At the MS0 level, a neutral Pt vacancy (V$_{\mathrm{Pt}}$) (site 3 of 4) in Cr1 Nb2 Pt9 [P4/mmm] (cell size N$_{atoms}$ = 24) shows a DOS within ~0.4 eV of E$_{F}$ of 0.498 states/eV per atom, a spin polarisation of the electronic states near the Fermi level of 28.91 %, a total magnetic moment per cell of 8.302 μB and a largest atomic spin magnetic moment of 3.542 μB.
At the OFR2 level, a Cd dopant on an Ag site (Cd$_{\mathrm{Ag}}$) in Ag1 Cr2 Se4 [I4$_{1}$/amd] (1-in-4 replacement) shows a DOS within ~0.4 eV of E$_{F}$ of 0.354 states/eV per atom, a spin polarisation of the electronic states near the Fermi level of 56.38 %, a total magnetic moment per cell of 21.72 μB and a largest atomic spin magnetic moment of 2.950 μB.
At the r2SCAN level, an Ag dopant on a Zr site (Ag$_{\mathrm{Zr}}$) in rocksalt zirconium(IV) carbide (1-in-16 replacement) shows a DOS within ~0.4 eV of E$_{F}$ of 0.206 states/eV per atom.
According to PBEsol, a Ru dopant on a Hf site (Ru$_{\mathrm{Hf}}$) in Hf1 Si1 W1 [Pnma] (1-in-8 replacement) has a DOS within ~0.4 eV of E$_{F}$ of 0.439 states/eV per atom.
At the PBEsol level, an Ag dopant on a Rh site (Ag$_{\mathrm{Rh}}$) (next to 8 Ti) in Mo1 Rh2 Ti3 [P$\bar{3}$m1] (1-in-12 replacement) shows a DOS within ~0.4 eV of E$_{F}$ of 0.596 states/eV per atom.
At the TM level, Ca3 Ga1 Ir2 [R$\bar{3}$c] shows a DOS within ~0.4 eV of E$_{F}$ of 0.507 states/eV per atom.
At the N12 level, a neutral Hf-on-Ni antisite in HfNiGe2 [P4/nmm] (32-atom cell) shows a DOS within ~0.4 eV of E$_{F}$ of 0.516 states/eV per atom.
At the r2SCAN level, a neutral Cu vacancy (V$_{\mathrm{Cu}}$) (next to 3 Ag and 9 Cu) in Ag4 Cu3 [R$\bar{3}$m] (cell size N$_{atoms}$ = 28) shows a DOS within ~0.4 eV of E$_{F}$ of 0.272 states/eV per atom.
At the r2SCAN+D3(BJ) level, Nb1 Ti2 Zn3 [P4/mmm] shows a DOS within ~0.4 eV of E$_{F}$ of 0.794 states/eV per atom.
At the r2SCAN level, Fe1 Hf4 Ir3 [I4/mmm] shows a DOS within ~0.4 eV of E$_{F}$ of 0.551 states/eV per atom, a spin polarisation of the electronic states near the Fermi level of 20.20 % and a largest atomic spin magnetic moment of 2.040 μB.
At the vdW-DF2 level, Zr substituting for Nb (site 3 of 3) in Nb5Ru6Pt [C2/m] (1 in 10) shows a DOS within ~0.4 eV of E$_{F}$ of 0.823 states/eV per atom.
At the rMS-RPBEl level, a neutral Sc vacancy (V$_{\mathrm{Sc}}$) in full-Heusler ScPd$_{2}$Pb (cell size N$_{atoms}$ = 32) shows a DOS within ~0.4 eV of E$_{F}$ of 0.492 states/eV per atom.